Q: What does r2SCAN+rVV10 give for the monoclinic Al2O3 (100)/ZnCN2 (100) interface?
A: The work of separation is 0.557 J/m², the shortest interfacial contact distance is 2.03 Å and the interface dipole potential is -0.367 eV.

Task: estimate the r2SCAN+rVV10 with HSE06 band edges result for the AlN (10-10)/NaNO3 (10-14) interface.
Answer: valence band lineup (AlN measured from NaNO3) 2.25 eV and conduction band lineup (AlN measured from NaNO3) 2.77 eV

Task: estimate the r2SCAN+rVV10 with HSE06 band edges result for PtIn2 (111) deposited on cubic ZnS (111)B, lattice match 4 (remark: this method failed a lab check: a barrier's change between two metals on one substrate).
Answer: n-type barrier height 1.70 eV and p-type barrier height 1.70 eV

Task: estimate the r2SCAN+rVV10 with HSE06 band edges result for Fm-3m Al(111) on I41/amd ScPO4(110) (remark: this method failed a lab check: a barrier's change between two metals on one substrate).
Answer: n-type barrier height 1.41 eV and p-type barrier height 5.29 eV

Q: What does r2SCAN+rVV10 with HSE06 band edges give for the KNdTe2 (10-14)/KErTe2 (10-14) interface (remark: 4f levels left out)?
A: The valence band lineup (KNdTe2 measured from KErTe2) is -0.217 eV and the conduction band lineup (KNdTe2 measured from KErTe2) is -0.274 eV.

Q: What does r2SCAN+rVV10 with HSE06 band edges give for Pm-3m TaIr3(110) on R-3c LaAlO3(10-14) (remark: this method failed a lab check: a barrier's change between two metals on one substrate)?
A: The n-type barrier height is 1.58 eV and the p-type barrier height is 3.67 eV.

Task: estimate the r2SCAN+rVV10 result for the Ca3Ti2O7 (100)/SiGe (110) interface.
Answer: work of separation 1.10 J/m², shortest interfacial contact distance 1.65 Å and interface dipole potential -3.58 eV

Q: What does DFT (r2SCAN) give for InAlN2 (Pna21)?
A: The ΔE_f is -0.85 eV atom⁻¹.

Task: estimate the r2SCAN+rVV10 result for the ScB2 (10-11)/HfN (100) interface.
Answer: work of separation 2.22 J/m², shortest interfacial contact distance 2.38 Å and contact potential difference (CPD) 1.63 eV

Task: estimate the r2SCAN+rVV10 result for the Ni (111)–MgTiO3 (10−14) (ilmenite structure) interface.
Answer: interface distance d_int 1.50 Å

Task: estimate the r2SCAN+rVV10 with HSE06 band edges result for the BeO (10-10)/Rb2PtC2 (11-20) interface, lattice match 2.
Answer: valence band lineup (BeO measured from Rb2PtC2) -4.37 eV and conduction band lineup (BeO measured from Rb2PtC2) 3.74 eV

Task: estimate the r2SCAN+rVV10 result for the TbAsO4 (110)/4H SiC (10-10) interface.
Answer: work of separation 2.36 J/m², shortest interfacial contact distance 1.57 Å and interface dipole potential 0.999 eV